Simulation summary

formula, symmetry, system, functional, remark, result
reaction SiBr* + H* → HBr* + Si* on Si-terminated hexagonal MoSi2(10-11), -, -, rev-vdW-DF2, not checked against measurements, reaction energy with each species adsorbed separately 1.34 eV
amorphous gallium zinc oxide with an atomic Ga:Zn ratio of 5:1, -, "Ga atom (with a share of the trapped electrons; neighbours O at 1.92, 1.97 and 1.98 Å; nearest metal Ga at 2.54 Å; 2.86 Å from the defect) at interstitial H (charge -1; as a hydroxyl; nearest metals Zn at 2.4 Å, Ga at 2.4 Å, Ga at 2.9 Å, Ga at 3.1 Å and Ga at 3.6 Å)", HSE06 on r2SCAN geometries, "such values missed their lab check; a learned potential made the glass; metals trap two of the electrons, and in HSE06 such forms are almost never as stable as charge +1; includes a lasting rearrangement of the glass", ⁷¹Ga NMR quadrupolar coupling parameter C_Q -28.7 MHz; asymmetry η_Q of the quadrupole coupling tensor 0.69
SiH3SiH2(ads) → SiH3(ads) + SiH2(ads) on NiSi2(111) with Si termination, -, -, harmonic transition-state theory on RPBE//rev-vdW-DF2, -, "log10 k_fwd (s⁻¹) at 200 °C 3.5; log10 k_fwd (s⁻¹) at 300 °C 4.9; log10 k_fwd (s⁻¹) at 400 °C 6.0; log10(k_rev/s⁻¹) at 300 °C, per site at unit coverages 4.4"
gas-phase dissociation SiCl3(OPh) → SiCl3 + OPh, -, -, ωB97M-V//ωB97X-D3(BJ), not checked against measurements, "bond strength (BDE, 0 K) 4.24 eV"
an isolated pair of neutral Na and Ti atoms, -, "lowest electronic state found, head-on collision, by centre-of-mass energy", scalar-relativistic MP2, "not checked against measurements; less sure, as one determinant describes the pair poorly", minimum internuclear distance at a collision energy of 1 eV 2.212 Å; minimum internuclear distance at a collision energy of 3 eV 1.811 Å
H-passivated Si(001)-(2×1) with nonrebonded SB step edges, -, "reaction BH3(g) + H* → BH2* + H2(g) (exchange with a surface group; the two bonds swap partners) at a surface Si atom at a step's edge, surface cell area 4.73 nm²", rev-vdW-DF2//r2SCAN+rVV10, not checked against measurements, "adsorption energy prior to reaction, negative for binding -0.79 eV; net reaction energy including product desorption, from separated reactants to separated products -0.14 eV; reaction energy excluding product desorption (separated reactants to adsorbed products) -0.17 eV; desorption energy of the gas-phase product 0.04 eV"
cubic Nb (niobium metal), No. 229, silicon substitutional, RPBE + defect scattering theory, -, Δρ_0/c in the dilute limit 4.97 μΩ cm per at.%
nitrogen substituting for oxygen in amorphous InGaZnO4, -, "on O site, pre-defect bond distances to Ga/Zn/In = 1.82/2.01/2.11 Å", HSE06 (relaxed in HSE06), "a learned potential made the glass; not checked against measurements, and a related check on crystals missed; one site in one model", defect correlation energy U_eff -0.58 eV
layer of adsorbed N(CH3)2 on aluminum-terminated Al3Ti (110), -, 1.4 nm² surface supercell, r2SCAN+rVV10//rev-vdW-DF2, "not checked against measurements; the surface itself rearranges; may be far too high, as forms that rebuild the surface were set aside", "E_f/adsorbate (mean) at 7.1 per nm², gas references CH4, NH3 and H2 2.22 eV"
charge-compensated Al/Y co-doped polar orthorhombic Hf0.5Zr0.5O2 (Pca2_1) with Al on 6.25% and Y on 6.25% of cation sites and vacancies on 3.12% of O sites, -, "0 GPa, Hf14Zr14Al2Y2O62 quasirandom supercell, single configuration", r2SCAN+rVV10, -, mean BEC of Al 3.38 e; mean BEC of Hf 5.16 e; mean BEC of Zr 5.26 e; mean BEC of Y 4.00 e; mean BEC of O -2.59 e
gas-phase reaction TiCpCl3 → TiCpCl2 + Cl, -, -, a collision-limit estimate on r2SCAN-D4//PBE0-D3(BJ), not checked against measurements, upper-limit estimate of log10(k_∞ / s⁻¹) at T = 200 °C -23.1; upper-limit estimate of log10(k_∞ / s⁻¹) at T = 300 °C -16.0; upper-limit estimate of log10(k_∞ / s⁻¹) at T = 400 °C -10.9
gas-phase reaction [HfF4]2 → 2 HfF4, -, -, a collision-limit estimate on CCSD(T)//PBE0-D3(BJ), not checked against measurements, upper-limit estimate of log10(k_∞ / s⁻¹) at T = 200 °C 5.7; upper-limit estimate of log10(k_∞ / s⁻¹) at T = 300 °C 7.8; upper-limit estimate of log10(k_∞ / s⁻¹) at T = 400 °C 9.3
hydroxylated alpha-Al2O3 (0001) surface with 15.3 bridging OH groups per square nanometre, -, "reaction O-H* + O-MoCl4* → (O)2MoCl3* + HCl (later ligand exchange; following O-H* + MoCl5 → O-MoCl4* + HCl; the grafted Mo is bonded to one O of the surface), surface cell area 1.37 nm²", r2SCAN+rVV10, -, ZPE correction to the barrier -0.05 eV
"loss of one H atom from adsorbed SiH3F to the Co/Si-terminated CoSi(100) surface, leaving SiH2F* and H*", -, -, harmonic transition-state theory on optB88-vdW//rev-vdW-DF2, the same calculation in rev-vdW-DF2 missed its lab check on barriers; it probably has a faster way to split, "log10 k_fwd (s⁻¹) at 200 °C 10.9; log10 k_fwd (s⁻¹) at 300 °C 11.2; log10 k_fwd (s⁻¹) at 400 °C 11.4; log10(k_rev/s⁻¹) at 300 °C, per site at unit coverages 9.6; log10 of the reactive sticking coefficient at 300 °C 0.0"
L21 GaNi2Sc, -, -, HSE06, "not checked against measurements; this method has a lower state, which isn't used", G/A (ballistic) across (001) 0.784 ×10¹⁵ S/m²; G/A (ballistic) across (110) 0.879 ×10¹⁵ S/m²; G/A (ballistic) across (111) 0.945 ×10¹⁵ S/m²; orientation-averaged ballistic conductance per unit area 0.875 ×10¹⁵ S/m²
aqueous cleavage of the Ga-O bond of [Ga(OH)3-OSi(OH)3]⁻ (a cluster model of a silicate of Ga) by HF with H3O⁺, -, "3 extra explicit H2O, [preassociated etchant] = 1 M, via initial coordination of the entering group to the metal", B3LYP-D4/C-PCM, "this method missed its lab check; the metal has fewer neighbors than in many solids, so may react far more easily than its film; the metal may hold too few waters; ωB97M-V's barriers on metals are below measured ones; forms with a further bridge, which can be much lower, were left out", increase in Gibbs energy at 25 °C across the pair of points setting the barrier in ωB97M-V 31.2 kJ/mol
free-standing α-PbO2-type (Pbcn) TiO2(110) slab with 2 cation layers, -, "orientation given in the axes of a 4.5 × 5.5 × 4.9 Å cell, both faces clean", r2SCAN+rVV10, not checked against measurements; these methods wrongly put other TiO2 phases below rutile, energy difference ΔE relative to the bulk tetragonal rutile (P42/mnm) phase 639.2 meV per cation; energy of the parent bulk crystal relative to bulk rutile (P42/mnm) -26.6 meV per cation
amorphous In2O3, -, "In atom (bonded to 6 O; 3.36 Å from the defect) at interstitial H (charge -1; as H on metal; nearest metals In at 1.8 Å, In at 2.0 Å, In at 2.2 Å, In at 3.0 Å and In at 3.4 Å)", LAK on r2SCAN geometries, "such values missed their lab check, which had only other elements; a learned potential made the glass; usually not the lowest form at this charge; includes a lasting rearrangement of the glass", ¹¹⁵In quadrupolar coupling constant C_Q -199 MHz
N occupying the oxygen site in amorphous 1:1:2 In-Ga-Zn oxide, -, at an O position whose bonds measured 1.86 and 1.88 Å to Ga and 1.99 Å to Zn before the defect was introduced, HSE06, "a learned potential made the glass; not checked against measurements, and a related check on crystals missed; a single hole may be bound too weakly; one site in one model; includes a lasting rearrangement of the glass", donor ionization energy (+/0) 1.59 eV; (+/0) CTL above the VBM 0.84 eV
amorphous indium gallium oxide with an atomic In:Ga ratio of 1:2, -, "O atom (bonded to 2 In and 1 Ga; 3.54 Å from the defect) at interstitial H (charge -1; as a hydroxyl; nearest metals In at 2.4 Å, In at 2.7 Å, In at 2.7 Å, In at 2.8 Å and In at 3.0 Å)", r2SCAN, "not checked against measurements; a learned potential made the glass; it may ionize in a larger cell; metals trap two of the electrons, and in HSE06 such forms are almost never as stable as charge +1; includes a lasting rearrangement of the glass; without the cell's charged background, about 0.2 eV higher per unit of positive charge; with the core hole its sign may differ", "O 1s BE shift (initial state only) vs. mean O BE of the defect-free film -0.66 eV; initial-state contribution to the O 1s binding energy shift, referenced to the same atom with no defect present -0.14 eV"
surface reaction CF4_ads → CF3_ads + F_ads on single-crystal Rh(211), -, -, optB88-vdW//rev-vdW-DF2, not checked against measurements, reaction energy with each species adsorbed separately -0.84 eV
amorphous In-Zn oxide (In:Zn = 1:3), -, "Zn atom (bonded to 4 O at 1.92 to 2.04 Å), defect-free, quenched sample 3", HSE06 on r2SCAN geometries, such values missed their lab check; a learned potential made the glass, ⁶⁷Zn NQCC (C_Q) 25.5 MHz
pristine tungsten (110) substrate, -, "F atom (in F4Mo; bonded to Mo, and to W of the surface; one of 3 alike) of reacted MoF6 (split into F4Mo (on W) and 2 × F (on W)), surface concentration Γ = 0.88 nm⁻²", r2SCAN+rVV10, other products may be lower, bond length d(F-Mo) 2.05 Å; fluorine–tungsten bond distance to the surface 2.12 Å; perpendicular height above the outermost heavy atom of the adsorbate-free substrate 2.2 Å
cubic boron arsenide, No. 216, "ruthenium-on-boron substitution, charge state +1", r2SCAN, -, Ru off-centering distance d_off 0.00 Å